Calculated properties

| Compound | Space group | Theory | Average DOS within approximately ±0.4 eV of the Fermi level [states/eV per atom] | DOS spin polarization near EF [%] | Maximum spin magnetic moment on a single atom [Bohr magnetons] |
|---|---|---|---|---|---|
| Fe₂NiAs | I4/mmm | DFT (r2SCAN) | 0.414 | -17.16 | 2.888 |